trigonal MoNb2ZrN4 (P3m1), neutral missing nitrogen atom (v(N)) (next to 3 Mo and 3 Nb), 32-atom supercell, elemental reference states
functional: GGA-PBEsol
formation energy: 1.37 eV